GdIn3O6 (P21/c); r2SCAN (remark: the magnetic order is undecided); maximum local magnetic moment: 6.87 Bohr magnetons; magnetisation μ0M: 0.00 T; min(E_non-FM) − EFM: 0.0 meV per magnetic atom